* ZrPd₈Al₂ (C2/m): DFT (r2SCAN) average QTAIM charge of Zr 1.81 e, average QTAIM charge of Pd -0.70 e, average QTAIM charge of Al 1.89 e
* CuC3H6S3I (P-1): r2SCAN+rVV10 electron effective mass at 14° from the normal to the ab plane 3.3 m0, electron effective mass at 10° from the a axis 6.0 m0, conduction-band effective mass 4° off the ac-plane normal 27 m0
* La₄GePS₂ (P2/m): r2SCAN+rVV10 small-sphere absorption in water over the 400–700 nm range 13 μm²/μm³, small-sphere absorption in water over the 700–1350 nm range 9.1 μm²/μm³
* La₃Pd₆Ag₂ (Im3̄m): DFT (r2SCAN) avg. Bader vol. (La) 25.2 Å^3, avg. Bader vol. (Pd) 18.8 Å^3, avg. Bader vol. (Ag) 21.8 Å^3
* weberite Na₂MgInF₇: DFT (r2SCAN) K_0 57 GPa
* LiTaSeS (P6₃mc): DFT (r2SCAN) splitting of the top two valence bands 0.63 eV
* Y₂CBr₂ (P3̄m1): r2SCAN+rVV10 ab-plane effective electron mass 0.38 m0, m_e*[001] 2.5 m0
* Sr₄SbAs₂ (I4̄2d): r2SCAN+rVV10 absorptive part of the interband relative permittivity at 3 eV 10, absorptive part of the interband relative permittivity at 5 eV 9.0
* YRu (P63/mmc): DFT (r2SCAN) 4d orbital population per Y atom (occupied states) 1.9, centroid of the occupied Y 4d PDOS (E_F = 0) -1.98 eV, 4d orbital population per Ru atom (occupied states) 7.4, centroid of the occupied Ru 4d PDOS (E_F = 0) -2.31 eV
* Hf2Fe2Ge2C (C2/m): DFT (r2SCAN) modulus of the Fe atomic spin moment with SO coupling 2.26 Bohr magnetons
* ScPdSn (P-62m): DFT (r2SCAN) (ρλ)_max (worst transport axis) 114 ×10⁻¹⁶ Ω m²
* TiCoPtZn (F4̄3m): DFT (r2SCAN) 3d orbital population per Ti atom (occupied states) 3.0, centroid of the occupied Ti 3d PDOS (E_F = 0) -2.49 eV, 3d orbital population per Co atom (occupied states) 7.9, centroid of the occupied Co 3d PDOS (E_F = 0) -2.21 eV, 5d orbital population per Pt atom (occupied states) 9.0, centroid of the occupied Pt 5d PDOS (E_F = 0) -4.24 eV